DFT results

1. Al at the bcc Mo Σ5 (210)[001] symmetric tilt GB, Γ = 1/0.89 atoms/nm²: DFT-r2SCAN (remark: this method missed its lab check) impurity segregation energy from substitutional solution in bulk molybdenum, energetically most favourable site (negative if bound) -0.27 eV